Within PBEsol, the (010) surface of Cu2AsSe2S [Cmc21] (7.3 Å film) is found to have a near-Fermi-level density of states (DOS, window half-width ≈ 0.2 eV) of 0.567 states/eV per atom. A (100) film of NbMo2Al8 (about 14 Å thick (on the ordered crystal's own axes)) was studied in HSE06, where its near-Fermi-level density of states (DOS, window half-width ≈ 0.2 eV) equals 0.213 states/eV per atom.